First-principles data

formula	space group	system	theory	remark	result
KTlCu4Nb2S8	Pm	-1% biaxial strain in the (100) plane	r²SCAN	without LO-TO splitting	highest Γ-point phonon frequency 447 cm^-1
K4Ca4BiAs3	I4mm	-	HSE	-	computed band gap 1.83 eV
Sr2BiCl2	I4/mmm	-	HSE	without LO-TO splitting	highest Γ-point phonon frequency 247 cm^-1
Ga4BAs5	I-4m2	-	AM05	doubtful: it includes the strain energy of another functional's geometry	heat of formation -0.16 eV/atom
CaCdYZn	P4mm	-	r²SCAN	-	computed band gap 0.00 eV
HfTiVN3	P3m1	-1.6% (0001) biaxial strain	r²SCAN	-	lattice parameter a 3.017 Å; cell parameter along the c axis 7.435 Å; ρ_calc 9.046 g/cm^3; mean nearest-neighbour distance 2.119 Å; shortest bond length from Hf to its first coordination sphere 2.186 Å; largest Hf–ligand distance in the first coordination shell 2.207 Å
Ga3AsSb2	I-4m2	-	PET-OMat-S (machine-learned potential)	-	volume 27.9 Å^3/atom
SrIn4	I4/mmm	-	PET-MAD-S 1.6 (machine-learned potential)	-	wavenumber of the lowest-lying optical phonon at the Brillouin zone centre (negative if imaginary) 15.14 cm^-1